Simulation summary

r²SCAN run on orthorhombic IrAl in Pnma, on the lattice of IrSi finished: mean nearest-neighbour (NN) spacing = 2.458 Å, average distance from the Al site to its 8 nearest neighbors = 2.533 Å
r²SCAN run on HfSiTe, 2D form finished: mean nearest-neighbour (NN) spacing = 2.763 Å, vertical distance between the top and bottom atoms = 6.970 Å, lattice parameter a = 3.648 Å, average distance from the Hf site to its 8 nearest neighbors = 2.854 Å
r²SCAN run on monoclinic TaNb4N5 in Cm, -3% uniaxial strain along [001], other dimensions held finished: mean nearest-neighbour (NN) spacing = 2.174 Å, minimum first-shell distance around N = 2.162 Å, maximum first-shell bond length around nitrogen = 2.234 Å
LDA run on hexagonal TiN in P63/mmc, on the lattice of ZrN finished: mean nearest-neighbour (NN) spacing = 2.256 Å, average distance from the Ti site to its 6 nearest neighbors = 2.256 Å
PBE run on trigonal MgZnO2 in P3m1, +1.5% biaxial strain in the (0001) plane, other dimensions held finished: mean nearest-neighbour (NN) spacing = 2.016 Å, minimum first-shell distance around Zn = 2.025 Å, maximum first-shell bond length around zinc = 2.030 Å
r²SCAN run on TiSnTaS6, 2D form, +3.6% biaxial strain in its plane finished: mean nearest-neighbour (NN) spacing = 2.429 Å, vertical distance between the top and bottom atoms = 2.711 Å, minimum first-shell distance around Ti = 2.413 Å, maximum first-shell bond length around titanium = 2.581 Å
r²SCAN run on trigonal GaAl5P3As3 in P3m1, +2% biaxial strain in the (0001) plane, other dimensions held finished: mean nearest-neighbour (NN) spacing = 2.422 Å, minimum first-shell distance around Al = 2.382 Å, maximum first-shell bond length around aluminum = 2.473 Å
PBE run on tetragonal BaRu2P2 in I4/mmm, on the lattice of BaRu2As2 finished: mean nearest-neighbour (NN) spacing = 2.607 Å, average distance from the P site to its 4 nearest neighbors = 2.365 Å
PBE run on YFe3AlSi in P63/mmc, on the lattice of YRu3AlSi finished: mean nearest-neighbour (NN) spacing = 2.588 Å, average distance from the Fe site to its 8 nearest neighbors = 2.616 Å
PBEsol run on GeSb2S4, 2D form finished: mean nearest-neighbour (NN) spacing = 2.632 Å, vertical distance between the top and bottom atoms = 9.817 Å, lattice parameter a = 3.805 Å, average distance from the S site to its first coordination shell = 2.749 Å
PBEsol run on trigonal RuCoNiSi6 in P3m1, +2.25% shear strain between [11-20] and [0001] finished: mean nearest-neighbour (NN) spacing = 2.317 Å, minimum first-shell distance around Si = 2.265 Å, maximum first-shell bond length around silicon = 2.920 Å
PBEsol run on trigonal MgSiN2 in P3m1, on the lattice of MgGeN2 finished: mean nearest-neighbour (NN) spacing = 1.829 Å, average distance from the Si site to its first coordination shell = 1.666 Å